First-principles data

Within dielectric-dependent range-separated hybrid r2SCAN, Co_int inside the layer in free-standing InSe monolayer is found to have a lowest-energy charge state for a mid-gap Fermi level of 1 e, a highest stable charge state of 1 e and a lower limit of the stable charge-state range of -1 e.